DFT results

Compound; Space group; Theory; Atomic volume [Å³ per atom]
W2Ti2C3; R-3m; PET-OMat-S (machine-learned potential); 11.6